Computed values

When Bh CoPt(11-20) (P-6m2) (film thickness 9.4 Å) is calculated with DFT-PBE (remark: doubtful: it includes the strain energy of another functional's geometry), the surface energy is 2.39 J/m2.
We ran DFT-PBEsol on AuCd-type MoPt(001) (film thickness 19.7 Å) and found that its surface energy is 2.51 J/m2.